formula  space group  functional  calculated E_g [eV]
In2Al8N8SbAs  P-4  DD-RSH-CAM  2.1